DFT results

r²SCAN run on La2ScAlS6(001) slab [P21/c], terminated by half a layer of La2S2, with 2 S, ScAl, 2 S and La2S2 beneath, from the bulk band edges finished: electron affinity = 2.87 eV
r2SCAN+rVV10 run on RbMgCl3(10-10) slab [P63/mmc], terminated by 2 Cl, with RbMg2Cl beneath, from the bulk band edges finished: electron affinity = 1.45 eV
HSE06 run on La2MgRuO6(10-11) slab [R-3], terminated by half a layer of Ru, with O beneath, from the bulk band edges finished: electron affinity = 2.54 eV
r²SCAN run on BaCa6O(PO4)4 [R-3m], (01-12) surface, ending in BaO over 2 O, from the bulk band edges finished: electron affinity = -0.29 eV
r²SCAN run on LaY7O12(111) slab [I212121], terminated by 2 O, with 4 O, 2 O and 4 O beneath, from the bulk band edges finished: electron affinity = 1.58 eV
HSE06 run on Ba2ScInS5(010) slab [Cmc21], S-terminated, with InS beneath, from the bulk band edges finished: electron affinity = 3.73 eV
r²SCAN run on CaLaAl3O7 [P21], (10-1) surface, ending in O over CaAlO, from the bulk band edges finished: electron affinity = 1.90 eV
HSE06 run on AgCuIn2Te4 [I-4], (110) surface, ending in Te over AgIn, from the bulk band edges finished: electron affinity = 4.32 eV
r2SCAN+U run on Sr4CoO6 [R-3c], (11-20) surface, ending in 2 Sr over 2 O, from the bulk band edges finished: electron affinity = 1.98 eV
HSE06 run on CaAl2Si2-type BaCd2As2(10-12) slab, As-terminated, with Cd beneath, from the bulk band edges finished: electron affinity = 3.37 eV
r²SCAN run on Ca4RuO6(01-12) slab [R-3c], terminated by half a layer of Ca, with O beneath, from the bulk band edges (remark: The ionisation energy lies outside the usual range, so it may be wrong) finished: electron affinity = 0.85 eV
HSE06 run on CuZn3O(PO4)2 [C2/m], (110) surface, ending in O over O, from the bulk band edges finished: electron affinity = 4.68 eV